PBEsol run on monoclinic BeZn3S3Se (space group Cm) finished: static k value = 8.8
PBEsol run on orthorhombic Rb2Pt3S4 (space group Fmmm), -3% biaxial strain in the (001) plane finished: static k value = 9.8
r²SCAN+D4 run on rhombohedral hexalithium uranate (space group R-3m), +3% biaxial strain in the (0001) plane finished: static k value = 7.0
PBEsol run on Sr2BiI (space group R-3m) (remark: doubtful) finished: static k value = 13.9
PBEsol run on orthorhombic Sr2Ag2SeTeF2 (space group Cmm2) (remark: doubtful) finished: static k value = 15.3
PBEsol run on KInBr3 (space group R3) finished: static k value = 11.6
PBEsol run on tetragonal Ag2ScGaS4 (space group I-42m) finished: static k value = 10.0
PBEsol run on InAlP2 (space group P-4m2), +2% uniaxial strain along [001] finished: static k value = 12.2